Computed values

Calculations on an O vacancy near the interface of HfO2/SiO2 on Si(110) (0.8 Å into the amorphous SiO2 from interface 1, the upper (110) face of Si against SiO2, at a site bonded to 2 Si) with HISS (remark: one site in one model; one charge is only metastable; the same calculation in HSE06 missed its lab check) yield an E(+2/+1) − E_V, with E_V of Si of -0.04 eV.

With HISS, we obtain for a normal Si–Si bond with one extra Cl near the interface of Si(001) with nitrided SiO2 (1.2 Å into the Si from interface 1) (remark: one site in one model; the same calculation in HSE06 missed its lab check) an E(+1/-1) − E_V, with E_V of Si of 0.74 eV.